DFT results

SCAN+rVV10 predicts that Ba2Sr2Ti2Se5S3 (P1) (remark: doubtful: it includes the strain energy of another functional's geometry) has a BaSrTiS4–BaSrTiSe4 mixing energy (P21/m endmembers as reference) of 0.705 meV per atom.